| Crystal | Space group | Case | Method | Longest Fe–X distance (X = first-shell neighbor) [angstrom] | Relative change in the (001) interplanar spacing [%] |
|---|---|---|---|---|---|
| MnFe4 | C2/m, monoclinic | under biaxial strain of +1.2% in the (001) plane | DFT (PBEsol) | 2.472 | -0.735 |